According to PBEsol, Nb2VC2 (P4/mbm, no. 127) has a polycrystalline transverse sound velocity of 4.634 km s⁻¹ and an elastic-constant Debye temperature T_D of 691.4 K.
According to HSE06, RhCo3 (Pm-3m, no. 221) has a density of electronic states g(E) within roughly 0.2 eV on either side of the Fermi level of 0.466 states/eV per atom, a spin polarization around the Fermi energy of -60.73 % and a maximum local spin moment of 2.170 μB.
At the HSEsol level, a free-standing 2D crystal of Hf2TiS4Se2 shows a theoretical max. energy gap near E_F of 1.128 eV and a theoretical HOMO-LUMO energy gap ΔE_HL of 1.128 eV.
At the r2SCAN level, Cd5STe4 (Cm, no. 8) shows an average volume per atom of 33.2 Å3/atom.
At the r2SCAN level, Rb4CdP2 (R-3m, no. 166) shows an elastic modulus C33 of 36.25 GPa, an elastic modulus C44 of 4.70 GPa, a ν (Hill average) of 0.302, a longitudinal sound velocity v_l (polycrystalline) of 2.893 km s⁻¹, a polycrystalline transverse sound velocity of 1.539 km s⁻¹ and an elastic-constant Debye temperature T_D of 149.0 K.
At the LDA level, a free-standing 2D crystal of MnGeCl4 (C2/m, no. 12) (2-layer) shows an E_vac − E_VBM of 6.45 eV.
According to PBEsol, MnPd6Sb (P4/mmm, no. 123) has a density of electronic states g(E) within roughly 0.4 eV on either side of the Fermi level of 0.666 states/eV per atom, a spin polarization around the Fermi energy of 12.30 % and a maximum local spin moment of 3.867 μB.
According to PBEsol, Ca2PtP (Amm2) has a polycrystalline transverse sound velocity of 2.281 km s⁻¹ and an elastic-constant Debye temperature T_D of 269.0 K.
According to r2SCAN, the (10-10) surface of Au7Cu2 (P-62m) (13.3 Å film) has a surface energy σ of 1.12 J m-2.
According to PBEsol, Ru substituting for Sb in SnSb2Te4 (R-3m) (1 in 8) (remark: doubtful: it includes the strain energy of another functional's geometry) has a substitution energy of 0.99 eV.
At the PET-OMAD-S (machine-learned potential) level, the (11-20) surface of YScPd2Ga2 (P-3m1) (4.4 Å film) shows a surface energy σ of 1.49 J m-2.
According to WC, a (100)-oriented film of Au4Cu5Zn (thickness: approx. 13 Å, indexing: ordered cell, substitution: Hg for outermost Au) has an electron work function of 3.98 eV.
At the HSE12s level, the (001) Mg2BN2Br surface (C2/c, no. 15) (12.2 Å thick layer) shows a theoretical electronic band gap of 4.30 eV.
At the r2SCAN level, Zn6S3SeTe2 (P1, no. 1) shows a lattice parameter a of 4.025 angstrom, a b of 6.955 angstrom and a c-axis length of 10.61 angstrom.
According to PBEsol, the (110) surface of HfIrCoAl (F-43m) (8.7 Å film) has a net spin moment of 0.00 μB per atom.
According to r2SCAN+rVV10, Ge_Ga in Ga2S3 (I4_1md, no. 109) (1 in every 16 substituted) has a M_tot per cell of 1 μB and a maximum local spin moment of 0.206 μB.
According to LDA, NiAl (P-3m1, no. 164) has a density of electronic states g(E) within roughly 0.4 eV on either side of the Fermi level of 1.135 states/eV per atom.
At the HSE06 level, Cl_O (4-fold site) in Na2SiTeO6 (R3, no. 146) (1 in every 24 substituted) shows a lattice parameter a of 5.044 angstrom, a c-axis length of 16.63 angstrom and a relative change in volume per atom of 7.044 %.
According to vdW-DF2, ScCuSeS (Cm, no. 8) has an average volume per atom of 21.5 Å3/atom.
According to r2SCAN, Cu2WO4 (P-1, no. 2) has a lattice parameter a of 5.861 angstrom, a b of 7.895 angstrom and a c-axis length of 8.140 angstrom.
At the PBEsol level, Ru_Cr in C15 TaCr2 (1 in every 16 substituted) shows a substitution energy of 0.01 eV.
According to PBEsol, the (110) LaHfRh2 surface (P4/mmm, no. 123) (9.2 Å thick layer) has an electron work function of 3.26 eV.
According to rVV10, Mg substituting for Al (next to 4 P) in InAl3P3Sb (R3m) (1 in 12) has a substitution energy of 0.11 eV.
At the HSE06+D3(BJ) level, a free-standing 2D crystal of AgC4N3 (Ima2, no. 46) (1 monolayer) shows a theoretical direct band gap of 4.712 eV and a directional harmonic mean hole mass ⟨1/m_h*⟩⁻¹ of 1.218 m₀.
According to HSE06, Nb6Mo5Rh (Immm, no. 71) has a theoretical electronic band gap of 0.00 eV.
At the PBEsol level, MoWB (P4/mbm, no. 127) shows a density of electronic states g(E) within roughly 0.4 eV on either side of the Fermi level of 0.584 states/eV per atom.
At the rVV10 level, a sheet of BaBi2O4 (C2/m) (1 layer) shows an E_vac − E_VBM of 4.91 eV.
At the HSE06 level, Sn_Ca in rock-salt CaO (Fm-3m, no. 225) (1 in every 16 substituted) (remark: doubtful: it includes the strain energy of another functional's geometry) shows a substitution energy of 4.91 eV.
According to HSE06, the (110) surface of V2Al3 (P4132) (9.4 Å film) (remark: doubtful: it includes the strain energy of another functional's geometry) has a surface energy σ of 2.00 J m-2.
At the optB88-vdW level, TaNb2Mo9 (Immm, no. 71) (remark: doubtful: it includes the strain energy of another functional's geometry) shows a formation enthalpy of -0.10 eV/atom.
At the r2SCAN+D3(BJ)-ATM level, a free-standing 2D crystal of Y2CBr2 (R-3m, no. 166) (2-layer) (remark: doubtful) shows a directional harmonic mean hole mass ⟨1/m_h*⟩⁻¹ of 0.835 m₀.
At the HSEsol level, the (110) TaOsSb surface (F-43m, no. 216) (13.1 Å thick layer) shows an E_vac − E_VBM of 4.46 eV.